| formula | case | functional | remark | O vacancy filling energy relative to ½N2 (q = 0 empty, q = -1 filled, E_F at the CBM, negative if exothermic) [eV] | O vacancy filling energy relative to ½N2 (q = +2 empty, q = -1 filled, E_F at the CBM, negative if exothermic) [eV] |
|---|---|---|---|---|---|
| N on O's site in amorphous InGaZnO4 (cooled at 3 K/ps) | at an O site originally bonded to Zn at 1.98 Å, In at 2.15 Å, In at 2.17 Å, In at 2.19 Å | HSE06 (relaxed in HSE06) | a learned potential made the glass; not checked against measurements, and a related check on crystals missed; one site in one model | 0.29 | 0.80 |